[r2SCAN+D3(BJ)] wurtzite AlN (10-10), 10.7 Å film: electron affinity = 2.58 eV [expt.: AlN (wurtzite, P63mc): electron affinity = 1.9 eV (298 K)]
[WC] Cd3ZnSSe3 (010) in Cm, 8.3 Å film: electron affinity = 4.05 eV
[DFT-LDA] A15 Mo3Si, neutral Si vacancy (VSi), 32-atom cell: mean outward shift of the defect site's first shell of neighbours = -0.029 Å, largest shift of a host atom = 0.029 Å
[GGA-PBEsol] SnGeSiN4 in Cc, neutral N vacancy (VN) (site 1 of 4), 28-atom cell, from the pure elements: formation energy = 2.07 eV
[DFT-LDA] Ga6Al2P7As in P3m1, neutral Ga vacancy (site 5 of 6), 48-atom cell, from the pure elements (remark: doubtful: it includes the strain energy of another functional's geometry): formation energy = 4.23 eV
[PW91] C14 Laves phase KAu2 in P63/mmc, (10-10) surface, 5.0 Å film: work function = 3.22 eV
[DFT-LDA] HfO2 in P21212, (010) surface, 10.3 Å film: ionization potential = 4.57 eV
[GGA-PBEsol] Al6C3N2 in R-3m, S dopant on a N site (SN), 1 in 6 (remark: doubtful: it includes the strain energy of another functional's geometry): substitution energy = 1.58 eV
[DFT-LDA] TiSn3O8 in C222: calculated widest gap near the Fermi level = 2.127 eV, calculated gap between filled and empty levels = 2.127 eV
[GGA-PBE] CaZn2As2 (10-11) in P-3m1, 6.4 Å film: calculated smallest direct gap = 0.917 eV
[r²SCAN] Fe (001) in Fm-3m, 3.4 Å film (remark: doubtful): density of states within about 0.2 eV of the Fermi level = 2.258 states/eV per atom
[MACE-MPA-0 (machine-learned potential)] pyrite-type GeO2 (001), 4.8 Å film: surface energy = 0.97 J/m²
[rVV10] NiGaS2Br2 in Pmm2, free-standing 2D crystal, 1 layer (remark: doubtful): cleavage energy = 0.32 J/m²
[GGA-PBEsol] Sn2GeSi in P3m1, Ga dopant on a Sn site (GaSn) (site 3 of 4), 1 in 16: lattice constant a = 4.224 Å, lattice constant c = 14.09 Å, mean distance from the doped site to its 4 nearest neighbours = 2.539 Å, change in volume per atom = -1.602 %
[GGA-PBE] Si2GeO6 in C2, neutral Si-on-Ge antisite, 36-atom cell: mean outward shift of the defect site's first shell of neighbours = -0.124 Å, largest shift of a host atom = 0.167 Å
[revTPSS] In2GaPAs2 in Cm, (010) surface, 8.3 Å film: ionization potential = 5.05 eV